- Ir-Co compound IrCo2 (space group C2/m, monoclinic), (0 0 1) slab, film 5.8 angstroms in thickness: DFT-PBEsol electronic DOS in a window of about ±0.2 eV centered on the Fermi energy 1.228 states/eV per atom, DOS spin polarization near EF -25.21 %, highest spin magnetic moment among all atomic sites 1.825 μB
- Pt-Pd-Cu compound Pt5PdCu4 (space group P4/mmm, tetragonal): DFT-HSE06 (remark: doubtful) electronic DOS in a window of about ±0.2 eV centered on the Fermi energy 0.600 states/eV per atom
- Ba2YMoO6 (space group Fm-3m), (110) surface, 11.8 Å film: DFT-r2SCAN electronic DOS in a window of about ±0.2 eV centered on the Fermi energy 0.533 states/eV per atom
- scandium bismuth telluride (Sc3BiTe2) (space group Immm, orthorhombic), (0 0 1) slab, film 6.2 angstroms in thickness: optB86b-vdW electronic DOS in a window of about ±0.2 eV centered on the Fermi energy 0.719 states/eV per atom
- PdNi (space group P3m1): HISS (remark: doubtful: the run may have ended in a false, metastable or unconverged electronic or spin state) electronic DOS in a window of about ±0.2 eV centered on the Fermi energy 0.245 states/eV per atom, DOS spin polarization near EF -20.22 %, highest spin magnetic moment among all atomic sites 1.260 μB
- TaReSi (space group P-62m), (10-10) surface, 11.8 Å film: DFT-HSE06 electronic DOS in a window of about ±0.2 eV centered on the Fermi energy 0.237 states/eV per atom
- scandium telluride (Sc8Te) (space group P-62m, hexagonal): HSE03 electronic DOS in a window of about ±0.2 eV centered on the Fermi energy 0.796 states/eV per atom
- PtSbSe (0 1 0) surface (space group Pmn21, orthorhombic), film 10.3 angstroms in thickness: DFT-r2SCAN electronic DOS in a window of about ±0.2 eV centered on the Fermi energy 0.676 states/eV per atom